MgAg2Zn (Fm-3m) by r2SCAN+SOC + Boltzmann transport (remark: the same calculation in r2SCAN missed its lab check) → carrier mean free path of the electrons at 295 K, as the ρλ product over the electron-phonon resistivity 18.4 nm, current-weighted mean electron scattering length λ_mfp at 295 K 19.2 nm
half-Heusler MgPdSb by r2SCAN+SOC + Boltzmann transport (remark: the same calculation in r2SCAN missed its lab check) → carrier mean free path of the electrons at 295 K, as the ρλ product over the electron-phonon resistivity 10.8 nm, current-weighted mean electron scattering length λ_mfp at 295 K 11.6 nm
MgAu2Ga (P63/mmc) by r2SCAN+SOC + Boltzmann transport (remark: the same calculation in r2SCAN missed its lab check) → electron mean free path λ along a at 295 K, from the ρλ product and the phonon-limited resistivity 16.1 nm, phonon-limited electron mean free path at 295 K along the c axis, calculated as ρλ divided by the phonon-limited resistivity 13.4 nm, current-weighted electron mean free path along the a axis at 295 K 16.8 nm, current-weighted electron mean free path along the c axis at 295 K 14.0 nm
InIrLi₂ (F4̄3m) by r2SCAN + Boltzmann transport (remark: this method missed its lab check) → carrier mean free path of the electrons at 295 K, as the ρλ product over the electron-phonon resistivity 15.2 nm, current-weighted mean electron scattering length λ_mfp at 295 K 16.3 nm
AuCd-type MoPt by RPBE + Boltzmann transport (remark: the same calculation in r2SCAN missed its lab check) → electron mean free path λ along a at 295 K, from the ρλ product and the phonon-limited resistivity 4.03 nm, b-axis electron mean free path at 295 K, ρλ/ρph 4.07 nm, phonon-limited electron mean free path at 295 K along the c axis, calculated as ρλ divided by the phonon-limited resistivity 4.14 nm, current-weighted electron mean free path along the a axis at 295 K 4.71 nm, current-weighted average electronic mean free path in the b direction at 295 K 5.18 nm, current-weighted electron mean free path along the c axis at 295 K 5.21 nm
Au₃Cd (Pm3̄m) by PBEsol + Boltzmann transport (remark: the same calculation in r2SCAN missed its lab check) → carrier mean free path of the electrons at 295 K, as the ρλ product over the electron-phonon resistivity 15.7 nm, current-weighted mean electron scattering length λ_mfp at 295 K 16.4 nm
CaP₂Pd₂ (I4/mmm) by r2SCAN+SOC + Boltzmann transport (remark: the same calculation in r2SCAN missed its lab check) → electron mean free path λ along a at 295 K, from the ρλ product and the phonon-limited resistivity 5.16 nm, phonon-limited electron mean free path at 295 K along the c axis, calculated as ρλ divided by the phonon-limited resistivity 8.20 nm, current-weighted electron mean free path along the a axis at 295 K 6.39 nm, current-weighted electron mean free path along the c axis at 295 K 8.76 nm
YPd2Si2 (I4/mmm) by PBEsol + Boltzmann transport (remark: the same calculation in r2SCAN missed its lab check) → electron mean free path λ along a at 295 K, from the ρλ product and the phonon-limited resistivity 6.63 nm, phonon-limited electron mean free path at 295 K along the c axis, calculated as ρλ divided by the phonon-limited resistivity 8.31 nm, current-weighted electron mean free path along the a axis at 295 K 7.92 nm, current-weighted electron mean free path along the c axis at 295 K 9.09 nm